Calculated properties

Q: What does PBEsol+DMFT give for Co1 In1 O4 (space group P21/c, #14)?
A: The largest lasting moment of a d shell in the paramagnet is 1.785 μB and the largest instantaneous moment of a d shell is 2.218 μB.

Q: What does PBEsol+DMFT give for cobalt distannide (space group I4/mcm, #140)?
A: The largest lasting moment of a d shell in the paramagnet is 0.173 μB, the largest instantaneous moment of a d shell is 1.393 μB and the mass enhancement of the quasiparticles is 1.362.

Task: estimate the PBEsol+DMFT result for Mn1 Ni5 (space group Cmmm, #65) (shear strain of +1.12% between the [100] and [010] directions).
Answer: largest lasting moment of a d shell in the paramagnet 3.485 μB and largest instantaneous moment of a d shell 3.658 μB

Q: What does PBEsol+DMFT give for Mn1 Nb1 O6 V1 (space group P1, #1) (with the lattice vectors of CuNbVO6)?
A: The largest lasting moment of a d shell in the paramagnet is 4.663 μB and the largest instantaneous moment of a d shell is 4.700 μB.

Task: estimate the PBEsol+DMFT result for NbWSSe3 (space group P3m1).
Answer: largest lasting moment of a d shell in the paramagnet 0.248 μB, largest instantaneous moment of a d shell 1.700 μB and mass enhancement of the quasiparticles 1.145

Q: What does PBEsol+DMFT give for delta-titanium mononitride (shear strain of +2.4% between the [001] and [110] directions)?
A: The largest lasting moment of a d shell in the paramagnet is 0.108 μB, the largest instantaneous moment of a d shell is 1.427 μB and the mass enhancement of the quasiparticles is 1.188.

Q: What does PBEsol+DMFT give for β-aluminium titanate?
A: The largest lasting moment of a d shell in the paramagnet is 0.000 μB and the largest instantaneous moment of a d shell is 1.172 μB.

Q: What does PBEsol+DMFT give for ilmenite-type LN (space group R-3, #148)?
A: The largest lasting moment of a d shell in the paramagnet is 0.038 μB and the largest instantaneous moment of a d shell is 1.366 μB.

Task: estimate the PBEsol+DMFT result for C1 Nb1 Si1 Zr1 (space group P-6m2, #187).
Answer: largest lasting moment of a d shell in the paramagnet 0.063 μB, largest instantaneous moment of a d shell 1.696 μB and mass enhancement of the quasiparticles 1.042

Task: estimate the PBEsol+DMFT result for NbCoNiAl (space group F-43m).
Answer: largest lasting moment of a d shell in the paramagnet 0.485 μB, largest instantaneous moment of a d shell 1.721 μB and mass enhancement of the quasiparticles 1.577

Q: What does PBEsol+DMFT give for Pt2 Rh1 Zn4 (space group I4/mmm, #139)?
A: The largest lasting moment of a d shell in the paramagnet is 0.025 μB, the largest instantaneous moment of a d shell is 1.013 μB and the mass enhancement of the quasiparticles is 1.015.

Q: What does PBEsol+DMFT give for C15 TaV2?
A: The largest lasting moment of a d shell in the paramagnet is 0.213 μB, the largest instantaneous moment of a d shell is 1.868 μB and the mass enhancement of the quasiparticles is 1.164.

Task: estimate the PBEsol+DMFT result for Ru1 W3 (space group Pm-3n, #223).
Answer: largest lasting moment of a d shell in the paramagnet 0.144 μB, largest instantaneous moment of a d shell 1.562 μB and mass enhancement of the quasiparticles 1.056

Q: What does PBEsol+DMFT give for NiSi2 (space group Fm-3m) (+2% uniaxial strain along [110])?
A: The largest lasting moment of a d shell in the paramagnet is 0.025 μB, the largest instantaneous moment of a d shell is 0.974 μB and the mass enhancement of the quasiparticles is 1.062.

Q: What does PBEsol+DMFT give for Hf2V2C3 (space group I4/mmm)?
A: The largest lasting moment of a d shell in the paramagnet is 0.435 μB, the largest instantaneous moment of a d shell is 1.850 μB and the mass enhancement of the quasiparticles is 1.365.

Task: estimate the PBEsol+DMFT result for N1 Ta1 Ti3 (space group Pm-3m, #221).
Answer: largest lasting moment of a d shell in the paramagnet 0.000 μB, largest instantaneous moment of a d shell 1.563 μB and mass enhancement of the quasiparticles 1.125

Task: estimate the PBEsol+DMFT result for HfRh2Zn (space group Immm).
Answer: largest lasting moment of a d shell in the paramagnet 0.021 μB, largest instantaneous moment of a d shell 1.156 μB and mass enhancement of the quasiparticles 1.041

Task: estimate the PBEsol+DMFT result for Br6 Cu2 Mo1 (space group R-3, #148).
Answer: largest lasting moment of a d shell in the paramagnet 2.198 μB and largest instantaneous moment of a d shell 2.639 μB

Task: estimate the PBEsol+DMFT result for L10 CoPt (space group P4/mmm) (-2% uniaxial strain along [001]).
Answer: largest lasting moment of a d shell in the paramagnet 1.354 μB, largest instantaneous moment of a d shell 1.828 μB and mass enhancement of the quasiparticles 3.111

Q: What does PBEsol+DMFT give for D019 MoIr3?
A: The largest lasting moment of a d shell in the paramagnet is 0.064 μB, the largest instantaneous moment of a d shell is 1.756 μB and the mass enhancement of the quasiparticles is 1.034.

Q: What does PBEsol+DMFT give for VPd3Se4 (space group P-43m)?
A: The largest lasting moment of a d shell in the paramagnet is 0.204 μB, the largest instantaneous moment of a d shell is 1.816 μB and the mass enhancement of the quasiparticles is 1.129.

Q: What does PBEsol+DMFT give for Cs2MnCl5Br (space group I4mm)?
A: The largest lasting moment of a d shell in the paramagnet is 3.275 μB and the largest instantaneous moment of a d shell is 3.483 μB.

Q: What does PBEsol+DMFT give for Ag1 Ni7 (space group P4/mmm, #123)?
A: The largest lasting moment of a d shell in the paramagnet is 0.375 μB, the largest instantaneous moment of a d shell is 1.044 μB and the mass enhancement of the quasiparticles is 2.409.

Q: What does PBEsol+DMFT give for In1 Se2 V1 (space group P-6m2, #187) (shear strain of +2.25% between the [0001] and [1-100] directions)?
A: The largest lasting moment of a d shell in the paramagnet is 0.397 μB, the largest instantaneous moment of a d shell is 1.911 μB and the mass enhancement of the quasiparticles is 1.349.